Within transition-state theory on HSE06-D3(BJ)//r²SCAN+rVV10, the reaction SiH2Cl2(g) → SiH2Cl* + Cl* (dissociative adsorption; the two halves go to the two atoms of one dimer) at whichever two nearby dimer atoms give the lowest path (bare Si and bare Si) on clean Si(001)-(2×1) (cell cross-section 2.36 nm² parallel to the surface) (remark: r2SCAN+rVV10 missed its lab check on barriers) is found to have a log10 of the rate of crossing the barrier in s⁻¹ (from the gas at 1 Torr, per free site, 400 °C) of 4.4, a log10 of the rate of crossing the barrier in s⁻¹ (from the gas at 1 Torr, per free site, 600 °C) of 3.7, a log10 of the rate of crossing the barrier in s⁻¹ (from the gas at 1 Torr, per free site, 800 °C) of 3.3, a log10 of the rate of crossing the barrier in s⁻¹ (from the gas at 1 Torr, per free site, 1000 °C) of 3.1, a log10 of the rate constant of crossing the barrier in s⁻¹ (from the adsorbed state, 400 °C) of 11.6 and a log10 of the rate constant of crossing the barrier in s⁻¹ (from the adsorbed state, 600 °C) of 11.7.

a Co adatom on Pt(111) was studied in transition-state theory on r²SCAN+rVV10 (remark: this method missed its lab check on barriers), where its rate per path of hopping in the easiest direction (25 °C) equals 1.9e+09 s⁻¹, its rate per path of hopping in the easiest direction (100 °C) equals 6.5e+09 s⁻¹ and its rate per path of hopping in the easiest direction (250 °C) equals 2.7e+10 s⁻¹.

gaseous SnMe3(OiPr) (name: isopropoxotrimethyltin) was studied in binary-encounter-Bethe (BEB) theory on Hartree-Fock orbitals with an ωB97M-V threshold (remark: not checked against measurements), where its peak total electron-impact ionization cross section equals 22.0 Å² and its electron energy at the peak of the ionization cross section equals 74 eV.

aqueous [Al(C4H4O4)(H2O)5]⁺ (octahedral, singlet, ligand bound by 1 carboxyl O; ligand, in any protonation state: succinate) was studied in B3LYP-D4/C-PCM with 12 explicit outer waters, where its mean bond length from Al to the ligand's carboxyl O equals 1.881 Å, its mean bond length from Al to water equals 1.910 Å, its number of hydrogen bonds donated to the outer waters equals 7 and its number of hydrogen bonds accepted from the outer waters equals 4.

A boron interstitial defect in triclinic Ge4Se3S (space group P-1, No. 2) (ordered phase of the alloy) was studied in r²SCAN+rVV10 with HSE06 band edges (remark: a lower state may be missing), where its transition level above valence band (+1/-1) equals 0.82 eV and its transition level below conduction band (+1/-1) equals 0.63 eV.

Within r²SCAN with semicore states, an O atom (bonded to 2 Ga and 1 Zn at 1.83 to 2.00 Å) in amorphous indium gallium zinc oxide with an atomic ratio of In:Ga:Zn = 1:1:2 (pristine, quenched model 1) (remark: such values missed their lab check; a learned potential made the glass) is found to have a quadrupole coupling C_Q of ¹⁷O of 4.78 MHz.

the W2N (fcc metal with ordered N in half of its octahedral holes)(001) / fcc Cu(111) junction (stack order bottom → top, 3:10 coincidence-lattice match, strained by at most 1.1%, twist angle 14° between consecutive crystals' close-packed rows) was studied in PBEsol (remark: the same calculation in r2SCAN missed its lab check; an idealized interface), where its work of adhesion (between the lower W2N and the upper Cu) equals 3.00 J/m².

Within PBEsol, Zr5GaSn3 (space group P63/mcm) (r2SCAN structure) is found to have a product ρλ of resistivity and mean free path (constant mean free path, along a) of 37.1 ×10⁻¹⁶ Ω m², a product ρλ of resistivity and mean free path (constant mean free path, along c) of 12.1 ×10⁻¹⁶ Ω m² and a product ρλ of resistivity and mean free path (constant mean free path, from the conductivity's mean over directions) of 22.0 ×10⁻¹⁶ Ω m².

Within RPBE//r²SCAN+rVV10, the reaction MoF6 → MoF5* + F* (dissociative adsorption) on W(110) clean surface (cell cross-section 1.13 nm² parallel to the surface) (remark: not checked against measurements; other bonds change too) is found to have a reaction energy (from the separated reactants to the product) of -3.52 eV.

The reaction B2H6(g) → BH3* + BH3(g) (dissociative adsorption) at the two atoms of one dimer (bare Ge and bare Ge) on otherwise hydrogen-covered silicon (001)-(2×1) surface (cell cross-section 2.36 nm² parallel to the surface) was studied in rev-vdW-DF2//r²SCAN+rVV10 (remark: not checked against measurements), where its adsorption energy before reaction (negative if bound) equals -0.34 eV and its reaction energy (from the separated reactants to the separated products) equals 0.67 eV.

the electron-attachment-induced fragmentation of vapor-phase HfCl3(NiPr2) into HfCl2(NiPr2)⁻ and neutral Cl was studied in ωB97M-V//ωB97X-D3(BJ) (remark: not checked against measurements), where its thermochemical threshold energy at 0 K equals 4.60 eV.

Within ωB97M-V/SMD//B3LYP-D4, the second intermediate in the aqueous cleavage of the Al-O bond of [Al(OH)3-OSi(OH)3]⁻ (a cluster model of a silicate of Al) by H2O2 (keeping its O-O bond) (3 further explicit waters, etchant at 1 mol/L, a path on which the metal first binds the new group; at this point: with the bond whole and a new group other than water on the metal) is found to have a Al-O Wiberg bond order (bond to the leaving group) of 0.27, an intrinsic atomic orbital charge on the central Al of 1.46 e and an intrinsic atomic orbital charge on the leaving O of -0.86 e.

Within r²SCAN-D4//ωB97X-D3(BJ), the gas-phase ion-pair formation e⁻ + InHF → InF⁺ + H⁻ + e⁻ (remark: not checked against measurements) is found to have a thermochemical threshold energy at 0 K of 10.05 eV.

the reaction CH2CH2I* → CH2CHI* + H* on Ir(111) was studied in rev-vdW-DF2 (remark: this method missed its lab check), where its activation barrier from the adsorbed reactant equals 1.22 eV.

a free pair of neutral helium and bromine atoms (lowest electronic state found, classical scattering, repulsive part of the potential, vs. center-of-mass energy) was studied in scalar-relativistic ωB97M-V (remark: not checked against measurements), where its momentum-transfer cross section (at 100 eV) equals 1.46 Å², its momentum-transfer cross section (at 300 eV) equals 0.713 Å², its momentum-transfer cross section (at 1000 eV) equals 0.263 Å² and its momentum-transfer cross section (at 3000 eV) equals 0.0938 Å².

Within r²SCAN+rVV10, a surface O atom (bonded to 3 Ru; 1.2 Å below the surface's top heavy atom; one of 12 alike) of bare RuO2(110) is found to have a shortest bond length O-Ru of 1.95 Å and a longest bond length O-Ru of 1.97 Å.

Within r²SCAN+rVV10, one Hf atom on free-standing graphene with a V1 defect (single C vacancy) (remark: not checked against measurements; leaving the opening costs more) is found to have a barrier to pass through the sheet from where it lands of 5.13 eV.

Within optB88-vdW//rev-vdW-DF2, Ti(N(CH3)2)2(NH3) adsorbed on N/Ti-terminated TiN(100) (remark: the same calculation in rev-vdW-DF2 missed its lab check) is found to have a formation energy (against Ti(s), CH4(g), NH3(g) and H2(g)) of 0.49 eV.

A Zn atom (neighbours O at 1.95, 1.95, 1.97 and 2.02 Å; nearest metal Zn at 2.77 Å; 4.14 Å from the defect) at an O vacancy (charge +1; the missing O was bonded to 1 Ga and 2 Zn; nearest metals Ga at 1.7 Å, Zn at 1.9 Å, Zn at 2.3 Å, Ga at 3.0 Å and Ga at 3.5 Å) in amorphous Ga-Zn mixed oxide with a molar Ga-to-Zn ratio of 1:2 was studied in LAK on r²SCAN geometries (remark: not checked against measurements; a learned potential made the glass; the isotropic part lacks core polarization; this form is never the stable one in HSE06), where its isotropic ⁶⁷Zn hyperfine coupling equals 2.7 MHz, its principal ⁶⁷Zn hyperfine value (smallest in size) equals 2.1 MHz, its principal ⁶⁷Zn hyperfine value (middle in size) equals 2.8 MHz and its principal ⁶⁷Zn hyperfine value (largest in size) equals 3.2 MHz.

Within scalar-relativistic r²SCAN, an isolated pair of neutral V and Xe atoms (lowest electronic state found) is found to have a highest occupied orbital energy (0.7 Å apart) of -3.95 eV, a highest occupied orbital energy (0.8 Å apart) of -3.82 eV, a highest occupied orbital energy (0.9 Å apart) of -4.04 eV, a highest occupied orbital energy (1 Å apart) of -4.58 eV, a highest occupied orbital energy (1.1 Å apart) of -4.38 eV and a highest occupied orbital energy (1.2 Å apart) of -4.13 eV.

monolayer MoS2 with 2.9 × 10¹⁴ cm⁻² of adsorbed hydrogen (simulation cell with a 1.40 nm² cross-section parallel to the surface) was studied in r²SCAN+rVV10 (remark: from a provisional projection), where its mean ICOHP of the intact back bonds to S before the modification (surface Mo bonded to 1 H of the added atoms) equals -3.46 eV and its mean ICOHP of the intact back bonds to S after the modification (surface Mo bonded to 1 H of the added atoms) equals -3.33 eV.

A (201)-oriented surface of orthorhombic platinum monosilicide (space group Pnma, No. 62) (outer planes as cut: Si/Pt/PtSi/PtSi at depths of 0.0/0.3/0.6/1.7 Å, axes: 5.7 × 3.6 × 6.0 Å) was studied in rev-vdW-DF2 (remark: not checked against measurements), where its work function equals 5.12 eV. In the lab, PtSi (Pnma) shows a work function of 4.97 eV.

The reaction Ru(tmm)(CO)3 → Ru(tmm)(CO)2* + CO* (Ru(tmm)(CO)3 = tricarbonyl(trimethylenemethane)ruthenium) at a full inhibitor layer of methanethiol (bound by MeSH → CH3S* + ½ H2; 6.1 per nm²), less one molecule per cell, on clean Cu(111) surface (lateral cell area 1.48 nm², under 10 Pa of gas) was studied in transition-state theory on r²SCAN+rVV10 (remark: not checked against measurements; a spectator ligand has slipped on or left its metal; an unconfirmed saddle; the inhibitors move aside, over an unknown barrier; the product can fall back, so it assumes a further step that takes 1 s; the top may be a constrained point on the way into the layer; with estimated vibrations), where its log10 of the net rate per site in s⁻¹, ignoring competing reactions (150 °C) equals -19.7, its log10 of the net rate per site in s⁻¹, ignoring competing reactions (250 °C) equals -18.4 and its log10 of the net rate per site in s⁻¹, ignoring competing reactions (350 °C) equals -17.6.

Within r²SCAN+rVV10, a free-standing (112) slab of tetragonal (P42/nmc) Hf0.5Zr0.5O2 with 8 cation layers (indexing cell: 3.6 × 3.6 × 5.2 Å, cation order: alternating Hf/Zr planes, biaxial strain: +1.5%, adsorbates: none) (remark: not checked against measurements; it may have no barrier to the lower form; only metastable) is found to have a mean cation Bader charge in cation layer 1 (counted from the surface, mean of both faces) of 2.58 e, a mean cation Bader charge in cation layer 2 (counted from the surface, mean of both faces) of 2.64 e, a mean cation Bader charge in cation layer 3 (counted from the surface, mean of both faces) of 2.68 e and a mean cation Bader charge in cation layer 4 (counted from the surface, mean of both faces) of 2.67 e.

Within transition-state theory on ωB97M(2)//PBE0-D3(BJ) with Lindemann falloff, the gas-phase reaction SiCl3OCH(CH2N(CH3)2)(CH3) → CH3N(CH3)CH2CHCH2 + SiCl3OH (remark: the same calculation in ωB97M-V missed its lab check on main-group rates) is found to have a log10 of the rate constant in s⁻¹ (300 °C, in 100 Pa of N2) of -7.9.

layered hexagonal AlN doped with 16.7 cat% Sc, held flat (epitaxially strained to the (0001) plane of the wurtzite phase at +2% biaxial strain, single Al40Sc8N48 SQS) was studied in LDA (remark: not checked against measurements), where its energy relative to the wurtzite film equals 153.2 meV per formula unit.

CNH* dissociation to CN* + H* on Ni-terminated δ-Ni2Si(100) (cell axes ordered b < a < c) was studied in harmonic transition-state theory on rev-vdW-DF2 (remark: this method missed its lab check on barriers), where its log10 of the forward rate constant in s⁻¹ (200 °C) equals 5.1, its log10 of the forward rate constant in s⁻¹ (300 °C) equals 6.6, its log10 of the forward rate constant in s⁻¹ (400 °C) equals 7.6 and its log10 of the backward rate constant in s⁻¹ (300 °C, per site at unit coverages) equals 4.4.

The initial uptake of dicarbonyl(cyclopentadienyl)cobalt with no inhibitor on bare W(110) surface relative to amorphous SiO2 with 4.1 OH nm⁻² (10 Pa precursor partial pressure) was studied in transition-state theory on optB88-vdW//r²SCAN+rVV10 (no better than guessing on published processes) (remark: r2SCAN+rVV10 missed its lab check on sticking probabilities; first steps on ideal surfaces, not a film's selectivity; one patch of a glass that a learned potential made; the slab has a lower form; this approach missed its lab check on selectivity; uptake on SiO2 may be too low; uptake on W(110) may be too high), where its log10 of the uptake rate on W(110) over that on SiO2 (150 °C) equals 14.1, its log10 of the uptake rate on W(110) over that on SiO2 (250 °C) equals 12.3 and its log10 of the uptake rate on W(110) over that on SiO2 (350 °C) equals 11.0.

the gas-phase reaction FeI → Fe + I was studied in a collision-limit estimate on PBE0-D3(BJ) (remark: not checked against measurements; a ground state's spin is unsure), where its log10 of an upper bound on the high-pressure rate constant in s⁻¹ (200 °C) equals -10.1, its log10 of an upper bound on the high-pressure rate constant in s⁻¹ (300 °C) equals -5.8 and its log10 of an upper bound on the high-pressure rate constant in s⁻¹ (400 °C) equals -2.8.

Within HISS, an N dangling bond (backed by two Si) with S in place of the N near the interface of SiO2 on Si3N4 (a-Si3N4 side of interface 2, d = 6.0 Å) (remark: one site in one model; the glass itself may hold the carrier; the same calculation in HSE06 missed its lab check) is found to have a transition level above valence band of amorphous Si3N4 (+2/+1) of 0.53 eV and a transition level above valence band of amorphous Si3N4 (+1/0) of 0.55 eV.

Within r²SCAN+rVV10, 4H-SiC(0001), with one H on each top Si atom, after adsorbing 12.2 H per nm² (simulation cell with a 0.98 nm² cross-section parallel to the surface) (remark: a rebuilt layer, which a real surface needn't reach; from a provisional projection; on the hexagonally stacked one of this polytype's two terraces) is found to have a mean ICOHP of the intact back bonds to C before the modification (lifted surface Si bonded to 1 H of the added atoms) of -7.02 eV and a mean ICOHP of the intact back bonds to C after the modification (lifted surface Si bonded to 1 H of the added atoms) of -6.79 eV.

Within r²SCAN+rVV10, polar Pca2₁ HfO2 containing La on 6.25% of cation sites together with compensating O-site vacancies on 1.56% of O sites ((001) growth plane, -1% biaxial strain, disorder represented by a single quasi-random Hf30La2O63 supercell) is found to have an effective coordination number of La of 6.5, a mean bond length of La of 2.381 Å, an effective coordination number of Hf of 6.7, a mean bond length of Hf of 2.122 Å, an effective coordination number of O of 3.3 and a mean bond length of O of 2.126 Å.